DFT results

compound, space group, case, functional, remark, result, measured
Al1 La1 Si1, #187, -, DFT-HSE06, -, average volume per atom 22.8 Å3/atom, -
O4 Sn1 V1, #109, -, vdW-DF-cx, -, DOS near EF (about ±0.4 eV) 0.339 states/eV per atom; spin polarisation in the vicinity of the Fermi level 96.14 %; maximum spin magnetic moment on a single atom 0.966 Bohr magnetons, -
Al2 C1 Ca6, #12, -, DFT-PBEsol, without LO-TO splitting, highest optical phonon frequency at Γ 431 cm^-1, -
Cu2 La1 Y1, #38, -, r²SCAN+SOC, -, theoretical band gap 0.00 eV, -
S1 Sb1, #164, +2.25% [11-20]/[0001] shear strain, r²SCAN+D3(BJ), -, softest optical mode frequency at q = 0 (negative if unstable) 12.68 cm^-1, -
Nb1 O4 Sc1, #30, -, Hartree-Fock, without LO-TO splitting, highest optical phonon frequency at Γ 919 cm^-1, -
In1 N1 Ti2, #166, -, rev-vdW-DF2, -, formation enthalpy -1.17 eV/atom, -
BaTeSe2, P4mm, -, DFT-HSE06, -, average volume per atom 31.7 Å3/atom, -
B6AsN5, P31m, -, DFT-PBEsol, -, mh* (harmonic average over directions) 0.664 m₀; Hill shear modulus 281.4 GPa; Hill Young's modulus EH 646.4 GPa; maximum phonon frequency at Γ (simulation cell) 1026 cm^-1; alloy formation enthalpy from the P63mc parent compounds BN and BAs 421.3 meV per atom; Poisson's ratio (Voigt–Reuss–Hill average) 0.148, -
Li3Tl, Fm-3m, "+1% biaxial strain in the (111) plane, other dimensions held", DFT-HSE06, -, DOS near EF (about ±0.2 eV) 0.344 states/eV per atom; average Fermi velocity 9.712 10⁵ m/s; strain energy Es 0.688 meV per atom; ⟨σ∥⟩ (tension positive) 0.629 GPa, -
As1 Cs1 H1 Na1, #156, -, DFT-PBEsol, -, theoretical lowest direct band-gap energy E_dir 1.127 eV, -
Zn2Sn2As3Sb, C2, "-2.4% biaxial strain in the (001) plane, other dimensions held", SG4, without LO-TO splitting, highest optical phonon frequency at Γ 259 cm^-1, -
Mo1 Rh1 Ta6, #65, -, optPBE-vdW, -, DOS near EF (about ±0.2 eV) 0.716 states/eV per atom, -
Fe1 S1 Se1, #31, -, DFT-PBEsol, -, formation enthalpy -0.57 eV/atom, -
Hf1 N4 Ti2 V1, #25, -, PET-MAD-S 1.6 (machine-learned potential), without LO-TO splitting, highest optical phonon frequency at Γ 715 cm^-1, -
alpha-As2Te3, #12, "under biaxial strain of +2% in the (001) plane, other dimensions fixed", HSE06+D3, -, theoretical band gap 0.69 eV, unstrained As2Te3 (C2/m): band gap = 1.0 eV (298 K)
Ba2 F2 Hg1 Te2, #115, -, DFT (LDA), -, theoretical lowest direct band-gap energy E_dir 1.058 eV, -
I2 K1 Tl1, #160, "+4.5% [11-20] uniaxial strain, lateral dimensions fixed", DD-RSH-CAM, -, theoretical band gap 4.57 eV, -
Pd1 Rh1 Sc2, #123, -, PET-OMAD-S (machine-learned potential), -, softest optical mode frequency at q = 0 (negative if unstable) 102.9 cm^-1, -
K2AgTlI4, P2/m, -, DFT-PBEsol, -, incompressibility 14 GPa, -
Ca1 In2 Sn8 Sr1, #12, -, vdW-DF2, -, DOS near EF (about ±0.4 eV) 0.441 states/eV per atom, -
Bi2 Ca1 Cd1 K2, #115, -, SCAN+rVV10, -, electron band mass 0.06 m₀, -
Li1 Rb2 Sb1, #216, -, DFT-HSE06, without LO-TO splitting, highest optical phonon frequency at Γ 170 cm^-1, -
2H-AlP, -, "(0001) biaxial strain, ε = +0.8%", DFT-r2SCAN, -, strain energy Es 1.662 meV per atom; ⟨σ∥⟩ (tension positive) 1.615 GPa, -
V4WFe, Cmmm, -, DFT-PBEsol, -, average volume per atom 12.8 Å3/atom, -
Sb2Se2BrCl, Pm, -, HSE03, -, theoretical band gap 1.33 eV, -
Cl6 Cs1 Rb2 Tl1, #146, -, DFT-HSE06, -, theoretical band gap 3.91 eV, -
Ba1 In2, #191, -, DFT-HSE06, -, C13 14.73 GPa; C33 39.58 GPa; C44 18.19 GPa; Poisson's ratio (Voigt–Reuss–Hill average) 0.222; longitudinal sound velocity vl (polycrystalline) 3.272 km s⁻¹; transverse acoustic velocity vT in polycrystalline form 1.956 km s⁻¹, -
NaCl-type GaN, -, -, DFT (LDA), doubtful: it includes the strain energy of another functional's geometry, relative energy vs. the wurtzite polymorph 437.5 meV per atom, -
C3 N6 Y2, #12, "(001) biaxial strain, ε = -4.5%", DFT-HSE06, without LO-TO splitting, highest optical phonon frequency at Γ 2161 cm^-1, -
Al2 As2 In1 P1, #6, -, SevenNet-0+D3(BJ) (machine-learned potential), -, incompressibility 71 GPa, -
N3 Sc2 Y1, #71, -, DFT-r2SCAN, -, formation enthalpy -2.10 eV/atom, -